First-principles data

BaNi₄Si₄Sr₃ [I4mm, No. 107] (at 3 GPa) was studied in r2SCAN meta-GGA (remark: without LO-TO splitting), where its ω_max(Γ) equals 342 cm^-1.